First-principles data

| Crystal | Space group | Functional | Remark | Energy of mixing ΔE_mix (reference states: NaI and LiI, both in space group Fm-3m) [meV per atom] |
|---|---|---|---|---|
| ordered Na0.75Li0.25I | No. 221 | PET-OMAD-S (machine-learned potential) | doubtful: the cell and its end members may not have kept one structure | 17.01 |